{"formula": "amorphous SiO2 with 4.1 OH per nm²", "case": "tricarbonyl(2,3-dimethylbutadiene)ruthenium adsorbed on a full inhibitor layer of butylphosphonic acid (bound by BuPO3H2 + OH* → PC4H10O3* + H2O; 3.4 per nm²), less one molecule per cell,, 1.45 nm² cell", "xc": "transition-state theory on optB88-vdW//r2SCAN+rVV10", "remark": "not checked against measurements; one patch of a glass that a learned potential made; the slab has a lower form; with estimated vibrations", "Arrhenius desorption activation energy of the intact molecule at 250 °C [eV]": 1.05, "log10 of the rate coefficient for molecular desorption in s⁻¹ at 150 °C": 6.0, "log10 of the rate coefficient for molecular desorption in s⁻¹ at 250 °C": 8.4, "log10 of the rate coefficient for molecular desorption in s⁻¹ at 350 °C": 10.0}